First-principles data

When an intermediate of the gas-phase ligand exchange PtH(CH3)(cod) + SiH4 → PtH2(cod) + SiH3CH3 (singlet, whose only reacting bonds are the old Pt-C and the new Pt-H; cod: 1,5-cyclooctadiene) is calculated with ωB97X-D3(BJ), the Pt-C distance (bond that the reaction breaks) is 2.16 Å, the Pt-C Mayer bond order (bond that the reaction breaks) is 0.78, the Si-H distance (bond that the reaction breaks) is 2.61 Å, the Si-H Mayer bond order (bond that the reaction breaks) is 0.08, the Pt-H distance (bond that the reaction forms) is 1.62 Å and the Pt-H Mayer bond order (bond that the reaction forms) is 0.73.

We ran HSE06 on a defect pair of Li on the Zn site and Sn on the In site in InGaZnO4 in P2/m, No. 10 (with its cations ordered, on the In site with 6 O neighbours at a mean 2.19 Å, net spin 2 μB at charge +2 and 1 μB at charge +1) (remark: the pair isn't bound at some charges; one charge would lose its carrier to a band; from an extrapolated curve; such barriers missed their lab check, and real ones can be far lower) and found that its classical capture barrier from the configuration-coordinate curves (electron capture at charge +2) is 0.69 eV, its Marcus capture barrier (electron capture at charge +2) is 0.99 eV, its classical capture barrier from the configuration-coordinate curves (hole capture at charge +1) is 0.27 eV and its Marcus capture barrier (hole capture at charge +1) is 0.28 eV.

We ran r2SCAN+rVV10//rev-vdW-DF2 on the reaction AlCl3* → AlCl2* + Cl* on Al/Sc-terminated Al3Sc(111) precovered with 5.2 I per nm² (1.16 nm² cell) (remark: the same calculation in rev-vdW-DF2 missed its lab check on clean surfaces' barriers; the saddle has no imaginary mode on a rigid slab; the layer rearranges into a higher form than its reference, and a lower one may exist; any barrier to entering the layer is left out) and found that its energy of the transition state relative to the gas-phase reactant is -0.63 eV.

We ran r2SCAN on rhombohedral (R3m) InGaZnO4 in which 6.25% of the Zn is replaced by B ([B] = 7.7×10²⁰ cm⁻³) (host crystal with unmixed Ga and Zn layers at its undoped r2SCAN lattice constants, regularly spaced neutral dopants on sites with mirror symmetry only, without spin-orbit effects) (remark: not checked against measurements; another form is close in energy, and other methods may prefer it) and found that its Fermi level above the conduction band edge (undoped host with as many electrons in jellium) is 1.003 eV.

When the reaction Zr(HCOO)2* + F* + HCOOH(g) → Zr(HCOO)3* + HF(g) at a top Zr atom (originally bonded to 6 F; already out on the surface, 6.4 Å from its lattice site) on fluorinated monoclinic ZrO2(-111), with 18.0 F per nm² (in a rebuilt form of the surface, 1.33 nm² cell) is calculated with HSE06-D3(BJ)//r2SCAN+rVV10 (remark: not checked against measurements; includes a rearrangement of the surface; the surface has many rebuilt forms, and lower ones may exist; the surface is metastable, as it has a lower form), the reaction energy of the ligand's uptake is 0.04 eV.

When Mn on the La site in hexagonal La2O3 in P-3m1, No. 164 (charge -1, spin 5/2, about C3v symmetry, nucleus: La with 7 O at 2.35 to 2.81 Å, 5.52 Å from the atom with the most spin) is calculated with DD-PBE0 on HSE06 geometries (remark: hardly checked against measurements for such a metal; the isotropic part lacks core polarization), the isotropic ¹³⁹La hyperfine coupling a is 0.57 MHz and the axial ¹³⁹La hyperfine coupling b (A∥ = a + 2b) is 0.18 MHz.

When the gas-phase metathesis reaction between Ti(CH3CH(CH3)O)4 and SiH2Cl2 yielding Ti(CH3CH(CH3)O)3Cl plus SiH2ClOCH(CH3)2 is calculated with ωB97X-D3(BJ), the Ti-Cl distance (new bond in the first product) is 2.25 Å, the Ti-Cl Mayer bond order (new bond in the first product) is 1.00, the Hirshfeld charge on the Ti in the first product is 0.55 e, the Si-O distance (new bond in the second product) is 1.63 Å, the Si-O Mayer bond order (new bond in the second product) is 1.21 and the Hirshfeld charge on the Si in the second product is 0.40 e.

When an adatom of Ga on free-standing monolayer 2H-MoS2 is calculated with rev-vdW-DF2 (remark: depends on the cell's size; a carrier spreads over the cell; not checked against measurements), the formation energy when neutral (from solid Ga) is 1.25 eV.

We ran rev-vdW-DF2 on r2SCAN+rVV10 geometries on single Zr atom on suspended single-layer 1T-TiS2 with one V_S in the top face (remark: the same calculation in r2SCAN+rVV10 missed its lab check; the atom pulls one of the sheet's from its place; a lower state that displaces an atom of the sheet isn't counted) and found that its binding energy (at its deepest site, against the free atom, positive if bound) is 6.62 eV and its energy relative to an adatom on the pristine sheet (at its deepest site) is 0.28 eV.

When subsurface C migration toward the (10-11) surface of Ru (1.5 C atoms/nm², from its most stable site up to 2.15 Å deep to that on the surface) is calculated with RPBE on rescaled rev-vdW-DF2 geometries (remark: the same calculation in rev-vdW-DF2 missed its lab check), the overall barrier (without zero-point energy) is 0.01 eV.

When a defect pair of Ca on the Al site and F on the O site in alpha-Al2O3 in R-3c, No. 167 (charge +1, spin 1/2, about C1 symmetry, nucleus: O with 3 Al at 1.86 to 1.95 Å, 1 O at 2.12 Å and 1 Ca at 2.13 Å, 2.12 Å from the atom with the most spin) is calculated with DD-PBE0 on HSE06 geometries, the isotropic ¹⁷O hyperfine coupling a is -75.9 MHz, the axial ¹⁷O hyperfine coupling b (A∥ = a + 2b) is -73.1 MHz, the quadrupole coupling eQVzz/h of ¹⁷O is -6.85 MHz and the net spin on the atom (in its Voronoi cell) is 0.434 electrons.

We ran DD-r2SCAN on a defect pair of As on the Si site and a vacant Si site in 4H-SiC (on the hexagonal site of Si and the quasi-cubic site of Si, net spin 2 μB at charge +1 and 3 μB at charge 0, in a metastable form at charge +1) (remark: the same atoms are lower as another defect; may be a broken-symmetry spin state; the spin is unsure; such values missed their lab check) and found that its emission width at 0 K (electron capture at charge +1) is 0.32 eV and its emission width at 0 K (hole capture at charge 0) is 0.34 eV.

We ran r2SCAN on r2SCAN+rVV10 geometries on intact adsorbed SiH3(NEt2) on clean NiSi(010) (Pnma setting, b the shortest axis) (coverage 0.89 per nm²) (remark: the thin slab distorts; the surface is metastable, as it has a lower form) and found that its work function with the adsorbate is 3.60 eV.

We ran PBEsol on rock salt Zn0.67Mg0.33O with Al on 4.17% of the cation sites and compensating vacancies on 2.08% of the cation sites (stress-free, one quasi-random Zn29Mg16Al2O48 cell) (remark: the same calculation in r2SCAN+rVV10 missed its lab check) and found that its energy relative to the wurtzite phase is 38.8 meV per formula unit.

When a Ga atom (bonded to 4 O at 1.83 to 1.88 Å) (the lower in coupling of 2 such) in amorphous Ga-Zn mixed oxide with a molar Ga-to-Zn ratio of 1:2 (defect-free, quenched sample 6) is calculated with r2SCAN with semicore states (remark: such values missed their lab check; a learned potential made the glass), the quadrupole coupling C_Q of ⁷¹Ga is -14.1 MHz.

When N2H4(ads) on C6H6-precovered Mo(110) with a C6H6 areal density of 1.1 × 10^14 cm⁻² (1.75 nm² cell) is calculated with optB88-vdW//rev-vdW-DF2 (remark: the same calculation in rev-vdW-DF2 missed its lab check on clean surfaces), the adsorption energy (negative if bound) is -1.49 eV.

We ran r2SCAN on a vacant B site in BN in F-43m, No. 216 (net spin 1 μB at charge -2 and 0 μB at charge -3) and found that its mass-weighted displacement ΔQ between the charge states (-2/-3) is 0.46 amu^½ Å and its largest displacement of an atom between the charge states (-2/-3) is 0.06 Å.

When H-decorated O vacancy near the interface of amorphous ZrO2 on amorphous SiO2 (1.2 Å into the amorphous ZrO2 from interface 1) is calculated with r2SCAN (remark: one site in one model; the defect moves or rebonds away from this site; a lower structure may be missing; the passivant doesn't stay bonded at the defect; includes a wider rearrangement of the stack; an unsure charge correction; its depth differs with its charge; not checked against measurements), the binding energy (positive if bound) relative to interstitial H 4.6 Å into the amorphous ZrO2 (Fermi level at the VBM of amorphous ZrO2) is -0.02 eV and the binding energy (positive if bound) relative to interstitial H 4.6 Å into the amorphous ZrO2 (Fermi level at mid-gap of amorphous ZrO2) is -0.02 eV.

When a defect pair of Al on the Ge site and N on the O site in α-quartz GeO2 in P3_121, No. 152 (in its lowest form at each charge) is calculated with DD-r2SCAN (remark: the pair may not be bound; not checked against measurements), the relaxation volume (charge -1, Fermi level at the valence band top) is 4.9 Å³ and the relaxation volume (charge -1, Fermi level at the conduction band bottom) is -2.7 Å³.

We ran RPBE ΔSCF on r2SCAN+rVV10 geometries on a C atom (bonded to H and 2 C, and to Ru of the surface; one of 3 alike) of intact adsorbed CoCp2 on bare (110) face of RuAl (coverage 1.00 per nm²) (remark: not checked against measurements; partly dissociated, with a bond stretched by over 18%; may be in another magnetic state; at best metastable, as a reacted form is lower) and found that its core-level C 1s binding-energy shift (relative to C bonded to 4 H in gaseous CH4, after adding the adsorbate-free surface's work function) is -2.30 eV.

We ran r2SCAN on a defect pair of Ca on the Hf site and W on the Hf site in m-HfO2 (charge 0, atom: O with 1 W at 1.83 Å, 1 Hf at 2.19 Å and 1 Ca at 2.42 Å, 1.8 Å from the defect) and found that its Bader charge of O (ground state) is -1.11 e and its change in the Bader charge of O (from the perfect crystal) is 0.18 e.

When Hf on Ta's site in amorphous Ta75Si25 (mean over sites) is calculated with RPBE on r2SCAN geometries (remark: not checked against measurements; a learned potential made the glass), the substitution energy (against bulk Hf and bulk Ta) is 0.29 eV.

We ran optB88-vdW//rev-vdW-DF2 on the Mo3Si(110) surface reaction SiCl4* → SiCl3* + Cl* (Si-terminated slab, 5.9 at./nm² of preadsorbed Si) (1.35 nm² cell) (remark: not checked against measurements) and found that its reaction energy (each species adsorbed separately) is -0.12 eV.

We ran r2SCAN+rVV10 on interstitial Ar in Ge4Se3S in P-1 (an ordered alloy) (remark: this charge state isn't settled) and found that its distance from the Ar atom to its nearest neighbour, Se (charge +2) is 3.02 Å and its distance from the Ar atom to its nearest neighbour, Ge (charge -2) is 2.87 Å.

We ran HSE06-D3(BJ)//r2SCAN+rVV10 with a CCSD(T) cluster correction on the reaction GeCl4(g) + H* → GeCl3* + HCl(g) (exchange with a surface group; the two bonds swap partners) at a surface Si atom on hydrogen-terminated Si(111) surface (1.15 nm² cell) (remark: not checked against measurements) and found that its activation barrier (from the adsorbed state) is 2.54 eV, its transition-state energy (relative to the separated reactants) is 2.15 eV, its reverse barrier (from the adsorbed products) is 2.70 eV and its overall barrier (largest rise from any state to a later one, desorption included) is 2.54 eV.

We ran LDA on r2SCAN+rVV10 geometries on the 4-cation-layer α-Ga2O3(11-20) slab (corundum, R-3c) in vacuum (indexed on a 5.0 × 5.0 × 13.4 Å cell, bare) (remark: not checked against measurements) and found that its magnitude of the difference between its faces' vacuum levels is 0.00 eV.

When Sc substituting for one Si atom in the first atomic plane of the Si-terminated (011) surface of RhSi in the MnP-type structure (axes b < a < c) is calculated with rev-vdW-DF2, the height of Sc above the clean surface's top atoms is 0.58 Å, the displacement of Sc from the lattice site is 0.58 Å, the distance from Sc to the nearest Rh is 2.62 Å, the distance from Sc to the nearest Si is 2.82 Å, the Bader charge of Sc is 1.37 e and the largest displacement of a host atom is 0.17 Å.

When the transition state in the aqueous oxidation of the Si-H bond of SiH3-H by H2O2 with HF (3 further explicit waters, etchant at 1 mol/L, its parts already together, one-step oxidation; at this point: Si-O forms, H-O forms, Si-H breaks, O-O breaks and 4 H transfers) is calculated with B3LYP-D4/C-PCM, the Si-H distance (bond to the leaving group) is 1.555 Å, the magnitude of the imaginary frequency is 654 cm-1, the Si-O distance (forming bond) is 1.870 Å and the angle between the forming bond and the bond to the leaving group is 62 degrees.

We ran binary-encounter-Bethe (BEB) theory on G0W0 levels//ωB97X-D3(BJ) on gaseous Ti(NMe2)2(OH)2 (name: bis(dimethylamido)dihydroxotitanium) (remark: not checked against measurements) and found that its total electron-impact ionization cross section at 10 eV is 0.514 Å², its total electron-impact ionization cross section at 12 eV is 1.39 Å², its total electron-impact ionization cross section at 15 eV is 3.86 Å², its total electron-impact ionization cross section at 20 eV is 9.37 Å², its total electron-impact ionization cross section at 30 eV is 17.3 Å² and its total electron-impact ionization cross section at 50 eV is 24.0 Å².

When O on N's site next to Si on N's site in beta-Si3N4 in P63/m (charge -1, spin 1/2, on the N site with 3 Si at a mean 1.74 Å and the N site with 3 Si at a mean 1.74 Å, about C1 symmetry, nucleus: Si with 3 Si at 2.17 to 2.19 Å, part of the defect, 2.54 Å from the atom with the most spin) is calculated with DD-PBE0 on HSE06 geometries, the net spin on the atom (in its Voronoi cell) is 0.112 electrons.

When ZrS2 in P-3m1, No. 164 (1T polytype, in shear on (0001) along [2-1-10], other stresses relaxed) is calculated with r2SCAN+rVV10 (remark: the indices depend on the axes' setting, which may be turned 180° about c from the usual one), the strain energy (at 9.6% shear strain) is 4.8 meV/atom, the strain energy (at 10.5% shear strain) is 5.4 meV/atom and the strain energy (at 14% shear strain) is 7.5 meV/atom.

When the reactant complex of the gas-phase protolysis InCl3 + HN(CH3)2 → In(N(CH3)2)Cl2 + HCl (singlet) is calculated with PBE0-D3(BJ)//ωB97X-D3(BJ) (remark: not checked against measurements), the enthalpy at 298 K relative to the separated reactants is -141.8 kJ/mol.